Calculated properties

- a-InGaZnO4 cooled at a rate of 3 × 10¹² K/s, O atom (bonded to 1 Ga and 2 Zn; 3.75 Å from the defect) at an O vacancy (charge +2; the missing O was bonded to 1 In and 1 Ga; nearest metals In at 2.3 Å, Zn at 2.9 Å, Ga at 3.1 Å, In at 3.2 Å and In at 3.3 Å): r²SCAN (remark: such values missed their lab check; a learned potential made the glass; includes a lasting rearrangement of the glass) quadrupole coupling C_Q of ¹⁷O 5.71 MHz, field-gradient asymmetry η 0.27
- non-crystalline Ga-Zn oxide of metal composition Ga:Zn = 1:5, O atom (bonded to 4 Zn; 3.22 Å from the defect) at an O vacancy (charge 0; the missing O was bonded to 4 Zn; nearest metals Zn at 1.3 Å, Zn at 1.7 Å, Zn at 1.8 Å, Zn at 2.9 Å and Zn at 3.5 Å): r²SCAN (remark: such values missed their lab check; a learned potential made the glass) quadrupole coupling C_Q of ¹⁷O -1.80 MHz, field-gradient asymmetry η 0.61
- amorphous Ga-Zn oxide (Ga:Zn = 5:1), O atom (of a hydroxyl; neighbours Ga at 1.82 Å (which has 4 O), Ga at 1.85 Å (4 O); H at 1.089 Å; 1.09 Å from the defect) at an O vacancy with two H 2.7 and 4.2 Å away (charge +2; as one H on metal and a hydroxyl; the missing O was bonded to 3 Ga; the metals nearest to the vacant site are Ga at 2.0 Å, Ga at 2.1 Å, Ga at 2.4 Å, Ga at 2.8 Å and Ga at 3.4 Å): LAK on r2SCAN geometries (remark: such values missed their lab check; a learned potential made the glass) quadrupole coupling C_Q of ¹⁷O 5.72 MHz, field-gradient asymmetry η 0.34
- amorphous In-Ga-Zn oxide (In:Ga:Zn = 1:4:1), O atom (of a hydroxyl; neighbours Ga at 1.85 Å (which has 5 O), Zn at 1.94 Å (4 O); H at 0.989 Å; 0.99 Å from the defect) at an O vacancy holding two H (charge +2; as one H on metal and a hydroxyl; the missing O was bonded to 3 Ga and 1 Zn; nearest metals Ga at 1.8 Å, Ga at 2.0 Å, Ga at 2.4 Å, Zn at 2.7 Å and Ga at 3.5 Å): r²SCAN (remark: such values missed their lab check; a learned potential made the glass; the sign means little, as η is near 1) quadrupole coupling C_Q of ¹⁷O 5.92 MHz, field-gradient asymmetry η 0.90